DFT results

compound	symmetry	case	theory	remark	surface energy [J/m2]
(011)-oriented Al2CaSrSi2N6 surface	P1, #1	-	r2SCAN	-	1.78
V6GeSi	Pm-3	(321) surface	r2SCAN	-	2.64
(20-23)-oriented AlPt2Pa surface	P63/mmc, #194	-	r2SCAN	-	1.78
(113)-oriented GaPd2LaSi surface	P4/nmm, #129	-	r2SCAN	-	1.25
(150)-oriented MgB surface	Cmcm, #63	-	r2SCAN	-	1.01
(110)-oriented zinc-blende beryllium monosulfide surface	F-43m, #216	-	r2SCAN	-	0.71
(010)-oriented HfCuTlS3 surface	Cmcm, #63	-	r²SCAN+rVV10	-	0.34
(21-30)-oriented Nb10Ge7 surface	P-31m, #162	-	r2SCAN	perhaps lowered by a distortion	1.97
(10-10)-oriented Nb3Te4 surface	P63/m, #176	-	r2SCAN	-	0.49
(111)-oriented Hg3Ti3O surface	Fd-3m, #227	-	r²SCAN+rVV10	-	0.77
Hf2ZrN4	Cmcm	(001) surface	r2SCAN	-	1.57
(041)-oriented Pd2Sm3Ge3 surface	Cmcm, #63	-	r2SCAN	perhaps lowered by a distortion	1.10
Nd2MgZrO6	P21/c	(111) surface	r2SCAN	-	1.34
(001)-oriented Pb2Rb2Te3 surface	Pnma, #62	-	r²SCAN+rVV10	-	0.27
InGaAsP	R3m	(11-20) surface	r2SCAN	-	0.69
(42-1)-oriented ZrSc3O surface	Cm, #8	-	r2SCAN	-	1.48